compound; symmetry; system; method; remark; result
gallium(III) phosphide (GaP); F-43m; Ge substituting for P at an intrinsic stacking fault (ISF) on (111), q = -1; r2SCAN (VASP); "not checked against measurements; uncertain by about 0.005 eV from the potential step across the fault"; "segregation energy (on the site nearest the fault plane, negative if bound, from the side of the polar fault on which the guest's energy is lower) -0.001 eV; segregation energy (on the lowest site near the fault, negative if bound, from the side of the polar fault on which the guest's energy is lower) -0.006 eV"
interstitial H in amorphous In-Ga-Zn-O with an In:Ga:Zn atomic ratio of 3:1:2; -; structure 7, 168 atoms per cell; DFT-r2SCAN; "a learned potential made the glass; not checked against measurements"; "mean energy over all O sites, relative to the most stable form found (charge +1) 0.81 eV; standard deviation of the energy over all O sites (charge +1) 0.31 eV"
O vacancy next to 2 substitutional N on 2 neighboring O sites, near the interface of amorphous HfO2 on amorphous In3GaZn2O8; -; 0.1 Å into the a-HfO2 from interface 1; DFT-HSE06; "one site in one model; a metastable level; the glass itself may hold the carrier; the defect moves or rebonds away from this site; includes a wider rearrangement of the stack; this method missed its lab check"; transition level above valence band of amorphous In3GaZn2O8 (+1/0) 0.60 eV
polar orthorhombic (Pca21) ZrO2; -; clamped to the polar phase's (001) plane at +1% biaxial strain, in its own lowest orientation; HSE06 on r2SCAN+rVV10 geometries; not checked against measurements; "highest filled level relative to the polar Pca21 film's (aligned at the anions) -0.01 eV; lowest empty level relative to the polar Pca21 film's (aligned at the anions) -0.06 eV"
antipolar orthorhombic Pbca Hf0.5Zr0.5O2 with a germanium cation fraction of 6.25%; -; lattice-matched to the polar phase's (111) plane under -1% biaxial strain, own minimum-energy orientation, cation disorder from a single Hf15Zr15Ge2O64 SQS; r2SCAN+rVV10; not checked against measurements; "shortest edge of the pseudocubic cell 4.995 Å; middle edge of the pseudocubic cell 5.034 Å; longest edge of the pseudocubic cell 5.219 Å"
extra Na atom in densified amorphous SiO2; -; q = +1, ensemble mean over amorphous models, lowest-energy site in each; DFT-r2SCAN; "this method missed its lab check; the glass is a bond-switching model"; distance from Na to its nearest atom 2.40 Å
wolfram (W); Im-3m; freestanding 0.9 nm (110) film, thickness 4 ML, temperature 300 K, current direction [001]; PBEsol + non-self-consistent spin-orbit coupling on rescaled r2SCAN geometries; not checked against measurements; "ballistic conductance per width 15.0 G₀/nm; ballistic conductance per cross-sectional area 1.30 ×10¹⁵ S/m²; ratio to the bulk's ballistic conductance per area 1.46; ratio to the bulk's conductivity (at the same constant relaxation time) 1.20"
1,2,4-triazole adsorbed on Si0.5Ge0.5(100)-(2×1), with one H on each dimer atom; -; intact molecule, surface coverage 0.82 nm^-2; ωB97M-V//r2SCAN+rVV10; "not checked against measurements; one random arrangement of the alloy"; adsorption energy (negative if bound) -0.37 eV